First-principles data

| Compound | Method | Result |
|---|---|---|
| a (10-15) grain boundary in Ru, second form | LDA (Quantum ESPRESSO, on a learned potential's structure) | boundary energy 2.13 J/m² |
| a Σ7(123) grain boundary in Ir | r²SCAN | boundary energy 1.52 J/m²; excess volume 0.293 Å; specific resistance 0.7359 fΩ m² |